{"formula": "TiO2", "sg": "Pca21", "case": "at 6 GPa", "xc": "PBEsol", "remark": "doubtful: it includes the strain energy of another functional's geometry", "relative enthalpy ΔH (vs. fluorite phase) [meV per atom]": -199.2}